Computed values

orthorhombic intermetallic HfTa5W6 [Immm], (001)-oriented surface, 6.8-Å-thick slab / PBEsol / density of states within about 0.2 eV of the Fermi level 0.987 states/eV per atom
cubic rubidium rhenium bromide (Rb2ReBr6) [Fm-3m], (110)-oriented surface, 11.1-Å-thick slab / r2SCAN (remark: not the ground state) / electron affinity 4.50 eV
coesite (silicon dioxide), Ir_Si defect (site 2 of 2), 1-in-8 replacement / r2SCAN / substitution energy 10.20 eV
tetragonal intermetallic Ag3Cu2 [I4/mmm], (110)-oriented surface, 5.9-Å-thick slab / PBEsol (remark: doubtful) / density of states within about 0.2 eV of the Fermi level 0.340 states/eV per atom